Simulation summary

Ru(0001) surface with a (2×2) overlayer of O in hcp hollows at 0.25 ML coverage, band of the W-F stretch of F bonded to W (one mode per cell) at the reacting site after the step WF6 → WF5* + F*, 1.0 nm² cell | r²SCAN+rVV10 (remark: such values missed their lab check in r2SCAN+rVV10; the product may have lower forms) | harmonic frequency: 660 cm-1
a-InGaZnO4 with 6.9 surface OH sites per nm², band of the Si-H stretch of SiH2 bonded to two O (the lower in wavenumber of 2 such; one mode per cell) at the reacting site after the step O-H* + O-SiH2(NHtBu)* → (O)2SiH2* + tBuNH2 (earlier: SiH2(NHtBu)2 binds at O-H and loses NHtBu as tBuNH2), 1.2 nm² cell | r²SCAN+rVV10 (remark: such values missed their lab check in r2SCAN+rVV10; one small patch, and a learned potential made the glass; the product may have lower forms) | harmonic frequency: 2112 cm-1 | anharmonic wavenumber estimated from a Morse potential: 2031 cm-1 | ω_harm (D in place of H): 1518 cm-1
aminated monoclinic HfO2(001) with 3.8 bridging NH2 and 3.8 bridging OH per square nanometre, band of the antisymmetric deformation of CH3 bonded to Si (6 modes per cell) at the reacting site after the step N-H* + SiMe3(NMe2) → N-SiMe3* + HNMe2, 1.1 nm² cell | r²SCAN+rVV10 (remark: such values missed their lab check in r2SCAN+rVV10; the product may have lower forms) | intensity-weighted average harmonic wavenumber: 1458 cm-1 | ω_harm (D in place of H): 1052 cm-1
α-germanium, Sn–F complex (Sn_Ge–F_i), at the measured lattice, charge +1, C1 but nearly Cs symmetry, local vibrational mode: the highest of 2, an asymmetric Ge-F-Sn stretch | r2SCAN meta-GGA | harmonic vibrational frequency: 518 cm-1 | harmonic mode frequency ω (64-site supercell, Brillouin zone sampled at one point): 520 cm-1
wurtzite AlN [P63mc], B on Al's site next to interstitial N, charge +2, Cs symmetry, local vibrational mode: the 3rd highest of 5 | HSE06 at r²SCAN's lattice | harmonic vibrational frequency: 996 cm-1
SiC(11-20) (4H polytype, otherwise H-capped), band of the Si-H stretch of SiH bonded to three C (the higher in wavenumber of 2 such; 2 modes per cell) beside the reacting site before the step SiH4(g) → SiH3* + H* (at two bonded surface atoms (bare Si and bare C)), 1.1 nm² cell | rev-vdW-DF2 | intensity-weighted average harmonic wavenumber: 2130 cm-1
hydroxylated α-cristobalite SiO2(101) (single silanols, 4.9 OH/nm²), band of the bend of OH bonded to Si (mixed with the Si-O stretch of OH bonded to Si; motion of the slab's own bonds; 3 modes per cell) at the reacting site after the step O-SiMe3* + HfCl4 → O-HfCl3* + SiMe3Cl (earlier: SiMe3(NMe2) binds at O-H and loses NMe2 as HNMe2), 1.6 nm² cell | GGA-PBEsol (remark: such values missed their lab check in r2SCAN+rVV10; the product may have lower forms; less sure, as it couples to atoms that were held) | intensity-weighted average harmonic wavenumber: 858 cm-1
zinc-blende ZnSe [F-43m], Li on Zn's site next to a vacancy of Zn, charge -1, Cs symmetry, local vibrational mode: the highest of 2 | r2SCAN meta-GGA | harmonic vibrational frequency: 417 cm-1 | harmonic mode frequency ω (64-site supercell, Brillouin zone sampled at one point): 420 cm-1 | vibrational frequency in the harmonic approximation with lithium-6 rather than lithium-7 in the defect centre: 449 cm-1
C [Fd-3m], interstitial C next to interstitial C, charge -1, C1 symmetry, local vibrational mode: the 2nd highest of 9 found about its light atoms | r2SCAN meta-GGA | harmonic vibrational frequency: 1837 cm-1 | harmonic wavenumber for ¹²C → ¹³C isotopic substitution at both C sites of the defect: 1827 cm-1
pristine Mo(110) slab, band of the symmetric Mo-Cl stretch of Cl bonded to three Mo (mixed with the symmetric W-Cl stretch of Cl bonded to Mo and W; one mode per cell) at the reacting site before the step WCl4* → WCl3* + Cl* (earlier: WCl5 dissociates at its bond to Cl), 1.1 nm² cell | r²SCAN+rVV10 (remark: such values missed their lab check in r2SCAN+rVV10) | harmonic frequency: 301 cm-1
zinc blende gallium arsenide [F-43m], N–Se complex (N_As–Se_As), charge +1, Cs symmetry, local vibrational mode: the 2nd highest of 3 | RPBE at r²SCAN's lattice | harmonic mode frequency ω (64-site supercell, Brillouin zone sampled at one point): 452 cm-1
clean Si(001)-(2×1) surface, band of the twist of SiH2 bonded to Cl and Ge (one mode per cell) at the reacting site after the step SiH3Cl(g) → SiH2Cl* + H* (at the two atoms of one dimer (bare Si and bare Ge)), 2.4 nm² cell | rev-vdW-DF2 (remark: the product may have lower forms) | harmonic frequency: 648 cm-1
pristine Rh(111) slab, band of the symmetric N-C stretch of CH3 bonded to N (one mode per cell) at the reacting site before the step NMe2* + H* → HNMe2 (earlier: HNMe2 dissociates at a bond to H), 1.0 nm² cell | rev-vdW-DF2 (remark: such values missed their lab check in r2SCAN+rVV10) | harmonic frequency: 896 cm-1
(2×2)-O/Ir(111), 0.25 ML in fcc hollow sites, band of the bend of CH bonded to two C and Ru (the 3rd highest in wavenumber of 7 such; one mode per cell) at the reacting site after the step RuCp2 → C10H9Ru* + H* (RuCp2 dissociates at a C-H bond of a ring), 1.0 nm² cell | rev-vdW-DF2 (remark: such values missed their lab check in r2SCAN+rVV10; the product may have lower forms) | harmonic frequency: 1231 cm-1
β-Si3N4(0001) functionalized with NH2 at 6.0/nm² and NH at 6.0/nm², band of the scissor of NH2 bonded to Si (3 modes per cell) at the reacting site before the step N-H* + Mo(NtBu)2(NMe2)2 → N-Mo(NtBu)2(NMe2)* + HNMe2, 1.5 nm² cell | rev-vdW-DF2 (remark: such values missed their lab check in r2SCAN+rVV10) | intensity-weighted average harmonic wavenumber: 1480 cm-1
zinc blende cadmium telluride [F-43m], Cl–H complex (Cl_Te–H_i), charge 0, Cs symmetry, local vibrational mode: the 3rd highest of 4, a bend or wag of H across its bonds to Cd and Cd | PBEsol at r²SCAN's lattice | harmonic mode frequency ω (64-site supercell, Brillouin zone sampled at one point): 434 cm-1
cubic indium phosphide [F-43m], Be–Si complex (Be_In–Si_In), charge 0, Cs symmetry, local vibrational mode: the 2nd highest of 12 found about its light atoms | RPBE at r²SCAN's lattice (remark: further local modes may be missing; the cell may be too small) | harmonic mode frequency ω (64-site supercell, Brillouin zone sampled at one point): 461 cm-1